Simulation summary

compound, system, functional, remark, result
reaction Al(CH3)2Cl* → Al(CH3)Cl* + CH3* on Al-terminated RuAl(100) precovered with 6.5 CH3 per nm², 1.07 nm² cell, RPBE//rev-vdW-DF2, "an adsorbed state may be short-lived; the saddle has no imaginary mode on a rigid slab; the layer rearranges into a higher form than its reference, and a lower one may exist; the reactant is unbound in this method, so this means little", E_a from the adsorbed reactant 2.78 eV
"H loss from cyclo[CH2CH2CHCHCH2CHCHCH]* to the surface, giving cyclo[CCH2CH2CHCHCHCH2CH]* + H*, on Ir(100)", -, RPBE//rev-vdW-DF2, -, E_a from the adsorbed reactant 0.77 eV
the reaction CH3CH(CH3)NH2* → CH3CH(CH3)NH* + H* on Al/Cu-terminated θ-CuAl2(101), -, RPBE//rev-vdW-DF2, -, E_a from the adsorbed reactant 1.17 eV; transition-state energy relative to the gas-phase reactant 0.66 eV
"loss of one H atom from adsorbed CH3OH to the Mo(110) surface, leaving CH3O* and H*, at a (CH3)3CN precoverage of 2.9 per nm²", 1.75 nm² cell, optB88-vdW//rev-vdW-DF2, the same calculation in rev-vdW-DF2 missed its lab check on clean surfaces' barriers, E_a from the adsorbed reactant 0.24 eV; activation barrier for the back reaction starting from separately adsorbed products 1.89 eV
the reaction cyclo[CH(SiCl3)CHCHCHCH]* → (Cp)* + SiCl3* on Si/Ti-terminated C54-TiSi2(131) (axes a < b < c), -, rev-vdW-DF2, this method missed its lab check, E_a from the adsorbed reactant 0.34 eV; transition-state energy relative to the gas-phase reactant -1.56 eV
reaction Ru(acac)2(CO)2* → Ru(acac)(CO)2* + acac* on Ru(10-11), acac: acetylacetonate, RPBE//rev-vdW-DF2, -, E_a from the adsorbed reactant 0.06 eV; transition-state energy relative to the gas-phase reactant -0.16 eV
reaction Si2H6* → SiH3SiH2* + H* on Si-terminated CoSi2(111) precovered with 2.7 (Cp) per nm², 1.49 nm² cell, r2SCAN+rVV10//rev-vdW-DF2, "the same calculation in rev-vdW-DF2 missed its lab check on clean surfaces' barriers; the barrier may be far too high, as the path may not begin at the reactant's lowest pose; the layer rearranges into a higher form than its reference, and a lower one may exist; the search may have missed a lower arrangement of the layer; DFT didn't follow the whole path", E_a from the adsorbed reactant 1.09 eV; transition-state energy relative to the gas-phase reactant 0.72 eV
reaction Ni(dmap)2* → Ni(dmap)* + dmap* on Al/Ni-terminated NiAl(110) precovered with 21.9 Ni per nm², "1.64 nm² cell, dmap: 1-dimethylamino-2-propoxide", rev-vdW-DF2, this method missed its lab check on clean surfaces' barriers; the program warned about an electronic state; DFT didn't follow the whole path, E_a from the adsorbed reactant 0.32 eV; transition-state energy relative to the gas-phase reactant -2.45 eV
reaction Al(acac)(CH3)2* → Al(CH3)2* + acac* on Al/Cu-terminated η2-CuAl(001) (axes b < c < a), acac: acetylacetonate, RPBE//rev-vdW-DF2, "only an estimate, as no saddle converged", E_a from the adsorbed reactant 1.17 eV; transition-state energy relative to the gas-phase reactant 0.85 eV
reaction RhCp(CO)2* → RhCp(CO)* + CO* on Rh(211), -, optB88-vdW//rev-vdW-DF2, the same calculation in rev-vdW-DF2 missed its lab check; a bond is so stretched that an adsorbate may be little more than its pieces; the path may not begin at the reactant's pose; it probably has a faster way to split, E_a from the adsorbed reactant 0.16 eV
the reaction (CH3)2NNH2* → CH3N(CH2)NH2* + H* on Co(0001), -, r2SCAN+rVV10//rev-vdW-DF2, the same calculation in rev-vdW-DF2 missed its lab check, E_a from the adsorbed reactant 0.89 eV; transition-state energy relative to the gas-phase reactant -0.62 eV
reaction Mo((CH3)3CN)2(N(CH3)2)* → Mo((CH3)3CN)(N(CH3)2)* + (CH3)3CN* on Si-terminated Mo5Si3(110), -, optB88-vdW//rev-vdW-DF2, the same calculation in rev-vdW-DF2 missed its lab check, E_a from the adsorbed reactant 0.18 eV